Simulation summary

Calculations on the etch step (*N)2SiF2 + HF(g) + HF(g) → (*N)SiF3 + *NH + HF(g) (HF breaking the Si-N back bond, with a second HF as the proton's relay; once the site has reacted with 1 HF) on a-Si3N4 surface model with 4.3 NH2 sites and 4.3 NH sites per nm² (Si center, neighbors before reaction F (1.59 Å), F (1.61 Å), N (1.73 Å) and N (1.75 Å), scission of the 1.73 Å bond, 1.16 nm² cell) with r²SCAN+rVV10 (remark: its edge-sharing tetrahedra may be unusually reactive; one patch of a glass that a learned potential made; one site of one small amorphous model; the surface is metastable, as it has a lower form) yield a ΔE_ZPE (separated reactants → separated products) of 0.13 eV.